DFT results

Task: estimate the r2SCAN result for the (101) surface of ScRuGa [Imma] (terminated by a half layer of Ga over Sc).
Answer: E_vac − EF 3.48 eV

Task: estimate the r2SCAN result for the (100) surface of Y2Be2GeO7 [P-421m] (terminated by O over Y, from the bulk band edges).
Answer: conduction band minimum below the vacuum level 1.10 eV

Q: What does r2SCAN give for the (11-1) surface of MgZn3O4 [Cm] (ending in Zn2O2 over MgZnO2, from the bulk band edges)?
A: The conduction band minimum below the vacuum level is 4.53 eV.

Q: What does r2SCAN with HSE06 band edges give for Cu vacancy in Cu2HgSiTeS3 [Cm] (in the growth that favours it most) (remark: further charges may be stable)?
A: The energy of defect formation with the Fermi level at the gap centre is 0.29 eV.

Task: estimate the r2SCAN result for the (100) surface of Fe2VSi [Fm-3m] (terminated by VSi over 2 Fe).
Answer: E_vac − EF 4.13 eV

Task: estimate the DD-RSH-CAM result for a Hf-for-Ga substitution (Hf_Ga) in GaN (remark: further charges may be stable).
Answer: ε(+1/0) − Ev 3.60 eV and Ec − ε(+1/0) 0.03 eV

Q: What does DD-RSH-CAM give for Zr on Sc's site in Sr3Sc2O6 [I4/mmm] (remark: further charges may be stable)?
A: The ε(+1/0) − Ev is 4.61 eV and the Ec − ε(+1/0) is 0.90 eV.

Q: What does r2SCAN give for the (011) surface of TiFe6Al6 [Immm] (terminated by a half layer of Fe over 2 Al)?
A: The sphere-integrated magnetisation of the outermost iron atoms is 2.83 Bohr magnetons.

Q: What does r2SCAN with HSE06 band edges give for a Tl-for-Pb substitution (Tl_Pb) in β-PbTeO3 (growth conditions most conducive to defect formation)?
A: The formation energy in the +1 charge state with the Fermi level at the valence band maximum is -0.31 eV, the formation energy in the 0 charge state with the Fermi level at the valence band maximum is 1.18 eV and the formation energy in the -1 charge state with the Fermi level at the valence band maximum is 2.35 eV.

Q: What does HSE06 give for the (10-10) surface of La3CuSiS7 [P63] (terminated by S over S and La, from the bulk band edges)?
A: The IP is 6.07 eV.

Q: What does HSE06 give for Sn on In's site in Ca3In2As4 [Pnnm]?
A: The ε(+1/0) − Ev is 0.88 eV and the Ec − ε(+1/0) is 0.00 eV.

Task: estimate the r2SCAN+rVV10 result for CsCdAs [P4/nmm].
Answer: average volume per atom 30.8 Å³/atom

Q: What does r2SCAN with HSE06 band edges give for a H interstitial (H_i) in SrO2 [C2/c]?
A: The ε(0/-1) − Ev is 1.70 eV and the Ec − ε(0/-1) is 3.48 eV.

Q: What does r2SCAN+U give for the (10-1) surface of Bi2InCrO6 [P21/c] (terminated by 2 O over O, Bi2InCr, O, 2 O and O)?
A: The γ_surf is 1.01 J m⁻².

Q: What does r2SCAN+rVV10 give for the (111) surface of In4Sb3As [P-43m] (terminated by a half layer of In over Sb3As)?
A: The E_vac − EF is 4.81 eV.

Task: estimate the r2SCAN+rVV10 with HSE06 band edges result for C on As's site in K3AlAs2 [P-1] (site 2i at 0.37 0.28 0.65, in the growth that favours it most) (remark: further charges may be stable).
Answer: formation energy in the +3 charge state with the Fermi level at the valence band maximum 2.27 eV, formation energy in the +2 charge state with the Fermi level at the valence band maximum 1.86 eV, formation energy in the +1 charge state with the Fermi level at the valence band maximum 2.41 eV, formation energy in the 0 charge state with the Fermi level at the valence band maximum 2.80 eV and formation energy in the -1 charge state with the Fermi level at the valence band maximum 3.98 eV

Task: estimate the r2SCAN result for the (010) surface of Hf3AlN [Cmcm] (terminated by a half layer of Al over 2 Hf).
Answer: average surface stress (fxx + fyy)/2 (positive in tension) 1.9 N/m

Q: What does HSE06 give for In migration by the interstitial mechanism in ZrO2 [P21/c] (monoclinic, charge +3)?
A: The migration energy in the (-1 0 2) plane is 2.02 eV.

Q: What does r2SCAN+rVV10 give for the (20-1) surface of Al2Te5 [C2/m] (terminated by Te over Te and Al)?
A: The work of cleavage is 18.1 meV/Å^2 and the average surface stress (fxx + fyy)/2 (positive in tension) is 0.0 N/m.

Q: What does r2SCAN with HSE06 band edges give for a N-for-Se substitution (N_Se) in Al2GeSe [I-42d] (growth conditions most conducive to defect formation)?
A: The energy of defect formation with the Fermi level at the gap centre is 2.08 eV.

Task: estimate the r2SCAN+rVV10 with HSE06 band edges result for a vacancy on the Sb sublattice (V_Sb) in Sb3AsSe6 [P21/m] (2e site at (0.43, 0.25, 0.86), most favorable growth conditions for the defect).
Answer: formation energy in the +1 charge state with the Fermi level at the valence band maximum 0.57 eV, formation energy in the 0 charge state with the Fermi level at the valence band maximum 0.43 eV, formation energy in the -1 charge state with the Fermi level at the valence band maximum 0.43 eV, formation energy in the -2 charge state with the Fermi level at the valence band maximum 0.45 eV and formation energy in the -3 charge state with the Fermi level at the valence band maximum 0.47 eV

Q: What does PBE0 give for the Y–H complex (Y_Zr–H_i) in zircon (ZrSiO4)?
A: The ε(0/-2) − Ev is 5.47 eV.

Task: estimate the DD-RSH-CAM result for Se vacancy in Ge3TeSe2 [P3m1] (site 1c at 2/3 1/3 0.12) (remark: further charges may be stable).
Answer: ε(+2/0) − Ev 0.42 eV and Ec − ε(+2/0) 0.13 eV

Task: estimate the r2SCAN result for the random-alloy phase of (Ga0.75Al0.25)2Se3 [Cc].
Answer: formation enthalpy -0.78 eV/atom